Calculated properties

## IGZO (InGaZnO4) (P2/m), vacancy–magnesium complex (VO–MgZn), with an ordered cation distribution, O site with local environment 3 In + 1 Zn, mean neighbour distance 2.12 Å, net spin moment 1 μB when the charge is +1 and 0 μB when it is 0, in a metastable geometry when it is 0
DFT-HSE06 results
remark: one charge is never the lowest (negative U); the pair isn't bound at some charges
offset ΔQ of the potential energy curve minima for charge states +1 and 0: 3.75 amu^½ Å
maximum atomic displacement between charge states +1 and 0: 0.18 Å

## the aqueous cleavage of the Si-N bond of Si(NH2)3-NHSiF3 (a cluster model of silicon nitride) by water (helped by H3PO4), 3 further explicit waters, etchant at 1 mol/L, associative path
ωB97M-V/SMD//B3LYP-D4 results
remark: this method missed its lab check; probably overstates the barrier, as another protonated group would leave first; ωB97M-V's Si-N barriers are far below those from measured etch rates
largest free energy barrier at 25 °C measured from the reactants or any preceding on- or off-pathway minimum: 117.9 kJ mol⁻¹
base-10 logarithm of the per-bond Eyring rate in s⁻¹ at 25 °C and an etchant concentration of 1 mol L⁻¹: -7.9

## Re_B in free-standing monolayer h-BN
r2SCAN+rVV10 results
remark: the conduction band edge is a weakly bound state; such values missed their lab check
(0/+) level's depth below the conduction band minimum: 3.79 eV
(−/0) level's depth below the conduction band minimum: 0.64 eV

## cyclo-CCHCH2CHCHCHCHCH adsorption structure on Cu(111)
r2SCAN+rVV10//rev-vdW-DF2 results
remark: the same calculation in rev-vdW-DF2 missed its lab check
ΔE_f [CH4(g)/H2(g) reference]: 10.38 eV

## O_P in single-layer phosphorene without substrate
r2SCAN+rVV10 results
thermodynamically stable charge state with the Fermi level at mid-gap: 0.00 e

## gas-phase reaction Ta(NEt)Br3 → Ta(NEt)Br2 + Br
PBE0-D3(BJ) results
bond dissociation enthalpy, ΔH_298: 406.2 kJ mol⁻¹
reaction entropy at a temperature of 298 K and a pressure of 1 bar: 149 J/(mol K)

## the aqueous oxidation of the Ge-Si bond of Ge(SiH3)(OH)2-SiH3 (a cluster model of SiGe) by H2O2, 2 further explicit waters, etchant at 1 mol/L, an alternative to the lowest path found, multistep oxidation
r2SCAN-D4/SMD//B3LYP-D4 results
remark: this method missed its lab check; ωB97M-V's barriers for Ge and SiGe are far above those from measured etch rates
largest free energy barrier at 25 °C measured from the reactants or any preceding minimum: 65.5 kJ mol⁻¹

## amorphous phase of In-Ga-Zn-O with 1:1:2 cation stoichiometry, O atom (bonded to 1 Ga and 2 Zn; 2.90 Å from the defect) at an O vacancy holding one H (charge -1; as H on metal; the missing O was bonded to 2 In and 2 Zn; nearest metals Zn at 1.6 Å, In at 1.9 Å, Zn at 2.3 Å, In at 2.8 Å and Zn at 3.5 Å)
HSE06 on r2SCAN geometries results
remark: such values missed their lab check; a learned potential made the glass; metals trap two of the electrons, and in HSE06 such forms are almost never as stable as charge +1
nuclear quadrupole coupling constant C_Q of ¹⁷O: 4.83 MHz

## monoclinic hafnia (P21/c), tungsten dopant on a hafnium site (WHf), charge state -1, total spin 3/2, approximate point group C1
DD-PBE0 on HSE06 geometries results
net spin magnetization summed over all Hf sites: 0.12 electrons
net spin magnetization summed over all O sites: 0.64 electrons
net spin magnetization summed over all W sites: 2.24 electrons

## ordered Hf0.5Zr0.5O2 (Pc), silicon dopant on a hafnium site (SiHf), atomically ordered alloy, global-minimum geometry for each charge state q
DFT-r2SCAN results
remark: not checked against measurements
relaxation volume of the defect with charge 0: 6.9 Å³
dE_f/dε for biaxial strain in the (001) plane, tension positive, q = 0: -137 meV/%
strain coefficient of the formation energy for uniaxial stress along [100], tension positive, charge state q = 0: -67 meV/%

## Y,Ta-codoped polar orthorhombic ZrO2 (Pca2₁) with 6.25% Y and 6.25% Ta on the cation sites, (001) film, equibiaxial strain -2%, one SQS realization, cell contents Zr28Y2Ta2O64
r2SCAN+rVV10 results
remark: not checked against measurements
mean static k value at fixed strain: 23.7
clamped out-of-plane dielectric constant of the film (static): 26.1
mean optical dielectric constant: 5.05
long-axis (a) static dielectric constant, strain-clamped: 20.3
κ along b (static, fixed strain): 24.6
ε_33^S (static, polar axis c): 26.1

## gaseous Te(vinyl), name: vinyltellurium
ωB97M-V//ωB97X-D3(BJ) results
cation energy change on optimisation from the neutral molecule's geometry: -0.02 eV
energy of the relaxed anion relative to the anion at the neutral geometry: -0.04 eV

## CH2CCHC adsorbate on Ru(10-11)
rev-vdW-DF2 results
remark: this method missed its lab check
ΔE_f [CH4(g)/H2(g) reference]: 2.97 eV

## electron-induced loss of a singly charged oxygen cation from gas-phase RuO2F2 leaving neutral RuOF2 and 2 free electrons
PBE0-D3(BJ)//ωB97X-D3(BJ) results
remark: not checked against measurements
thermochemical threshold at 0 K: 17.32 eV

## pristine Mo(110), reaction [C4H9S]* + InMe3 → Me* + [C4H9S]InMe2 (InMe3 = trimethylindium) at a full inhibitor layer of butanethiol (bound by BuSH → C4H9S* + ½ H2; 5.9 per nm²), 1.54 nm² slab cell, gas phase at 10 Pa
transition-state theory on rev-vdW-DF2//r2SCAN+rVV10 results
remark: not checked against measurements; from a constrained structure, not a true saddle; other bonds change too; the top may be a constrained point on the way into the layer; with estimated vibrations
log10 of the net rate per site in s⁻¹ at 150 °C, ignoring competing reactions: -34.2
log10 of the net rate per site in s⁻¹ at 250 °C, ignoring competing reactions: -27.8
log10 of the net rate per site in s⁻¹ at 350 °C, ignoring competing reactions: -23.3

## silicon (Si), tin–vacancy pair (VSi–SnSi), charge -1, spin 1/2, about C2h symmetry, nucleus: Si with 4 Si at 2.36 to 2.39 Å, 3.93 Å from the atom with the most spin, mean of 4 alike
DD-PBE0 on HSE06 geometries results
remark: sensitive to the k-mesh; the isotropic part lacks core polarization
isotropic HFCC of ²⁹Si: -7.48 MHz
²⁹Si anisotropic hyperfine parameter b (with A∥ = a + 2b): -1.54 MHz

## AlCl3/hydroxylated bixbyite In2O3(111), bridging OH density 3.4 nm⁻², adsorbed without dissociation, 0.56/nm²
r2SCAN+rVV10 results
remark: at best metastable, as a reacted form is lower in r2SCAN+rVV10
Bader net charge on the adsorbed molecule or its fragments: 0.05 e
vacuum level shift upon adsorption: 0.76 eV

## dried amorphous SiO2, with strained, exposed Si and 1.4 free OH per nm², surface Si atom (bonded to 4 O, and to N of the adsorbate; 1.5 Å below the adsorbate-free surface's top heavy atom) beside intact adsorbed NEt3, coverage 0.69 per nm²
r2SCAN+rVV10 results
remark: one small patch, and a learned potential made the glass; the surface is metastable, as it has a lower form
distance from Si to its nearest bonded O neighbour: 1.71 Å
d_max(Si–O): 1.75 Å
d(Si–N_ads): 1.96 Å

## α-silicon nitride (P31c), boron dopant on a silicon site (BSi), 6c site, 4-fold coordinated by nitrogen, average site–N distance 1.73 Å
DFT-HSE06 results
remark: a further charge may be stable; not checked against measurements
upper limit of the stable charge-state range: 0.00 e
minimum stable charge state: -1 e

## amorphous phase of In-Ga-Zn-O with 1:3:2 cation stoichiometry, Ga atom (neighbours O at 1.81, 1.83 and 1.84 Å; H at 1.68 Å; nearest metal Ga at 2.86 Å; 1.68 Å from the defect) at an O vacancy holding two H (charge +2; as one H on metal and a hydroxyl; the missing O was bonded to 2 Ga and 1 Zn; nearest metals Ga at 1.9 Å, Ga at 2.0 Å, Zn at 2.9 Å, Ga at 3.3 Å and Ga at 3.3 Å)
HSE06 on r2SCAN geometries results
remark: such values missed their lab check; a learned potential made the glass
quadrupole interaction constant C_Q of the ⁷¹Ga nucleus: 14.6 MHz
quadrupolar asymmetry: 0.78

## titanium trialuminide (Al3Ti) (I4/mmm), Ti_Al-V_Al pair, Strukturbericht D0_22
DFT-PBEsol results
remark: the same calculation in r2SCAN missed its lab check on diffusion in compounds; its lowest form is Ti vacancy plus 2 × Ti on Al's site
basal-plane migration energy: 1.45 eV
activation enthalpy of diffusion perpendicular to c, ΔH_f + ΔH_m, at stoichiometry and 300 °C: 4.65 eV
transition-state energy for basal-plane migration, referenced to the unreconstructed defect: 1.15 eV
c-axis migration barrier: 1.89 eV
activation energy for diffusion along c (formation + migration), stoichiometric crystal at 300 °C: 5.09 eV
diffusion barrier along [001] with the lowest metastable state along the pathway as the energy zero: 1.59 eV

## Ca–Cs pair (neutral atoms, isolated), lowest state found, E(AB) − E(A) − E(B)
scalar-relativistic MP2 results
remark: not checked against measurements; less sure, as one determinant describes the pair poorly
interaction energy ΔE_int at 1.8 Å: 15.40 eV

## bare TiN(100) vs. amorphous SiO2 (4.1 OH nm⁻²), initial uptake of MoOF4 after the inhibitor butanethiol (100 Pa; a full layer wherever it stays), P_prec = 10 Pa
transition-state theory on rev-vdW-DF2//r2SCAN+rVV10 (no better than guessing on published processes) results
remark: this method missed its lab check on sticking probabilities; first steps on ideal surfaces, not a film's selectivity; one patch of a glass that a learned potential made; the limits are for a further step that takes 1 s or no time; the slab has a lower form; this approach missed its lab check on selectivity; uptake on TiN(100) is rough
lower bound on log₁₀(r_TiN(100)/r_SiO2) at 550 °C: -10.8
log10(r_TiN(100)/r_SiO2) upper bound (550 °C): -8.4

## amorphous In-Zn oxide (In:Zn = 1:3), In atom (neighbours O at 2.12, 2.12, 2.16, 2.25, 2.36 and 2.41 Å; nearest metal In at 3.33 Å; 2.87 Å from the defect) at interstitial H (charge 0; as H on metal; nearest metals Zn at 1.7 Å, Zn at 1.8 Å, Zn at 2.8 Å, Zn at 2.9 Å and In at 2.9 Å)
HSE06 on r2SCAN geometries results
remark: a learned potential made the glass; the structure isn't a minimum in HSE06; this form is never the stable one in HSE06
s-orbital spin population in the atom's PAW sphere: -0.001 electrons
p-orbital spin population in the atom's PAW sphere: -0.002 electrons
d spin density integrated over the atom's PAW sphere: 0.000 electrons

## gas-phase dissociative ionization e⁻ + Ge(OH)(OiPr) → Ge(OH) + OiPr⁺ (rearranged) + 2 e⁻
B2GP-PLYP-D3(BJ)//ωB97X-D3(BJ) results
remark: not checked against measurements
thermochemical threshold at 0 K: 9.73 eV

## AsO⁻ formation by electron attachment to gas-phase AsO2 with loss of a neutral oxygen atom
CCSD(T)//ωB97X-D3(BJ) results
remark: not checked against measurements
thermochemical threshold at 0 K: 2.38 eV

## monoanion [In(C2H5O7P2)(OH)(H2O)3]⁻ in water solution, octahedral, singlet, ligand bound by 2 phosphoryl O, protonated at alcohol O and phosphoryl O; ligand, in any protonation state: 1-hydroxyethane-1,1-diphosphonate
ωB97M-V/SMD//B3LYP-D4 with no outer waters results
lowest Wiberg bond order from In to the ligand's phosphoryl O: 0.35
highest Wiberg bond order from In to the ligand's phosphoryl O: 0.40
In–OH Wiberg bond index: 0.59
minimum In–water Wiberg bond order: 0.26
max. WBI(In–OH2): 0.29

## A-type lanthana, nitrogen–nitrogen complex (NO–NO), global-minimum configuration found for each charge state
DD-r2SCAN results
remark: the supercell may bias an open shell's anisotropy; not checked against measurements
change in formation energy per unit tensile biaxial strain in the (001) plane for charge state +3 with the Fermi level at the valence band maximum: 20 meV/%
lowest slope of formation energy vs. tensile strain among defect orientations, uniaxial stress along [100], charge +3, Fermi level at the valence band maximum: -35 meV/%
upper limit over orientations of the formation energy vs. tensile strain slope, uniaxial stress along [100], charge +3, Fermi energy at the valence band edge: 73 meV/%

## interstitial N at the Σ3 (111)[1-10] symmetric tilt grain boundary in CsCl-type RuAl, one solute atom per 0.62 nm²
DFT-r2SCAN results
remark: not checked against measurements
segregation energy at the most stable site, relative to an interstitial site in bulk RuAl (negative = favourable): 0.24 eV

## anatase TiO2 (I41/amd), N on O's site next to N on O's site, in its lowest form at each charge
DFT-r2SCAN results
remark: not checked against measurements
P_min (q = +4, E_F at VBM), lowest principal value of the elastic dipole tensor P_ij (P > 0 for expansion): 18.0 eV
intermediate principal value of the elastic dipole tensor (positive = expansive) for charge state +4, Fermi level at the VBM: 21.3 eV
P_max(q = +4, E_F = E_VBM), largest eigenvalue of the elastic dipole tensor (positive = expansion): 25.7 eV

## adsorbed rhodium cluster of 6 atoms on clean RuO2(110), without surface reaction
DFT-PBEsol results
remark: the same calculation in r2SCAN+rVV10 missed its lab check; the slab's magnetism may be an artefact
energy of the heaped or upright form less the flat-lying form: -0.17 eV

## orthorhombic Pca2₁ ZrO2, (111) film, ε_xx = ε_yy = 0%
DFT-r2SCAN results
remark: not checked against measurements
mean static k value at fixed strain: 25.8
clamped out-of-plane dielectric constant of the film (static): 25.9
mean optical dielectric constant: 5.04
long-axis (a) static dielectric constant, strain-clamped: 21.9
κ along b (static, fixed strain): 28.0
ε_33^S (static, polar axis c): 27.6